First-principles data

1. TiMo2Al2, (100) film, thickness: approx. 10 Å, indexing: ordered cell, substitution: Co for outermost Al: DFT-r2SCAN (remark: doubtful) work function 4.20 eV
2. monoclinic CeRuSn(010) slab (space group C2/m), 9.5-Å-thick slab: DFT-HSE06 work function 3.87 eV